Calculated properties

compound; space group; theory; average volume per atom [Å³ per atom]
tetragonal Ca7Bi3O2; #139; HSEsol; 24.6